Simulation summary

## GaAlAsSb [P3m1], at 2 GPa
r²SCAN results
change in volume: -2.922 %

## AuInAg2 [P4/mmm, No. 123], on the lattice of AuInSn2
GGA-PBEsol results
density of states within about 0.2 eV of the Fermi level: 0.383 states/eV per atom

## TiSiO4 [P6_3mc, No. 186]
GGA-PBEsol results
theoretical band gap: 4.09 eV

## CdTlGaSe2Te2 [C2, No. 5]
MACE-MPA-0 (machine-learned potential) results
bulk modulus: 24 GPa

## Al4PAs3 [Pmm2]
HSE results
theoretical band gap: 1.99 eV

## TiMo3B4 [Pmm2, No. 25]
GGA-PBEsol results
theoretical band gap: 0.00 eV

## VNb4 [R-3m]
PET-OMAD-S (machine-learned potential) results
bulk modulus: 148 GPa

## CsSrInI6 [P312, No. 149]
r²SCAN results
remark: without LO-TO splitting
highest zone-center phonon: 145 cm-1